With r2SCAN, we obtain for Ag2ZnGeSe4 [I-4, #82] a shear modulus of 16 GPa and an E of 43 GPa.